Calculated properties

compound  theory  ΔEf [eV/atom]
chalcopyrite silver aluminum telluride  PBE0  -0.52